r²SCAN+rVV10 with HSE06 band edges run on GaAlTe3 (No. 9), H interstitial (H_i) finished: (-1/+1) defect level above the top of the valence band = 0.71 eV, (-1/+1) defect level below the bottom of the conduction band = 0.69 eV
HSE06 run on Cu2HgO4 (No. 88), Li-on-Hg substitution (Li_Hg) finished: (-1/+1) defect level above the top of the valence band = 0.40 eV, (-1/+1) defect level below the bottom of the conduction band = 1.21 eV
r²SCAN with HSE06 band edges run on Sr2DyNbO6 (No. 14), Mg-on-Dy substitution (Mg_Dy) (remark: 4f levels left out) finished: (+1/+2) defect level above the top of the valence band = 0.99 eV, (+1/+2) defect level below the bottom of the conduction band = 3.88 eV, (0/+1) defect level above the top of the valence band = 1.00 eV, (0/+1) defect level below the bottom of the conduction band = 3.88 eV, (-1/0) defect level above the top of the valence band = 1.08 eV, (-1/0) defect level below the bottom of the conduction band = 3.79 eV
HSE06 run on wurtz-stannite Ag2CdGeS4, F-on-S substitution (F_S), site 2a at 0 0.38 0.87 finished: (-1/+1) defect level above the top of the valence band = 1.49 eV, (-1/+1) defect level below the bottom of the conduction band = 0.26 eV